Computed values

1. initially bare α-Al2O3(1-102), after replacing 0.8 O per nm² by 2 Cl each, 1.22 nm² cell: rev-vdW-DF2//r2SCAN+rVV10 vacuum level shift relative to the unmodified surface, referenced to the electrostatic potential deep in the slab 0.80 eV
2. Cl-exchanged β-Si3N4(10-10) (initially 4.5 NH2 and 4.5 NH per nm², 4.5 NH2 per nm² replaced by Cl), 1.32 nm² surface cell: rev-vdW-DF2//r2SCAN+rVV10 vacuum level shift relative to the unmodified surface, referenced to the electrostatic potential deep in the slab 1.55 eV